Calculated properties

Ag₃Au₂PdSn₂ (#6), on the lattice of PdAg3Cu2Sn2
functional: PBE
⟨d_NN⟩: 2.849 Å
Au-site bond length averaged over the 12 nearest neighbours: 2.913 Å

ordered Ge₀.₂₅Si₀.₇₅O₂ (#47), +2.4% biaxial strain in the (001) plane, other dimensions held
functional: PBEsol
⟨d_NN⟩: 1.820 Å
shortest O–neighbor distance in the first coordination shell: 1.792 Å
longest O–X distance (X = first-shell neighbor): 1.898 Å

O₈TiVW₂ (#71), +2.4% biaxial strain in the (001) plane, other dimensions held
functional: PBE
remark: not the ground state
⟨d_NN⟩: 1.990 Å
shortest V–neighbor distance in the first coordination shell: 1.939 Å
longest V–X distance (X = first-shell neighbor): 2.090 Å

WMo2ReS8 (Pmm2), +3% uniaxial strain along [100], other dimensions held
functional: r2SCAN+D3(BJ)
⟨d_NN⟩: 2.391 Å
shortest Re–neighbor distance in the first coordination shell: 2.361 Å
longest Re–X distance (X = first-shell neighbor): 2.399 Å